## magnesia, $\mathrm{V_{O}}$–$\mathrm{Ga_{Mg}}$, charge 0, spin 1/2, about C4v symmetry, nucleus: Mg with 5 O at 2.06 to 2.11 Å, 2.86 Å from the atom with the most spin, mean of 4 alike
DD-PBE0 on HSE06 geometries results
remark: the isotropic part lacks core polarization
isotropic ²⁵Mg hyperfine coupling a: -6.36 MHz
axial ²⁵Mg hyperfine coupling b (A∥ = a + 2b): -0.75 MHz